{"formula": "KSrCO3F", "sg": "#187", "xc": "MS2", "formation enthalpy [eV/atom]": -2.43}
{"formula": "InGaBAlP4", "sg": "#6", "xc": "PBEsol", "V/N [Å³/atom]": 19.0}
{"formula": "BaSrSc2S6", "sg": "Cm", "xc": "r2SCAN", "S-site bond distance averaged over the first neighbor shell [Å]": 2.704}
{"formula": "YPt5Al2", "sg": "#139", "xc": "r2SCAN", "DOS near EF (about ±0.2 eV) [states/eV per atom]": 0.206, "Hill-averaged shear modulus GH [GPa]": 73.68, "Young's modulus (Voigt–Reuss–Hill average) [GPa]": 195.7, "second-order elastic constant C11 [GPa]": 273.1, "second-order elastic constant C12 [GPa]": 150.8, "second-order elastic constant C13 [GPa]": 150.7}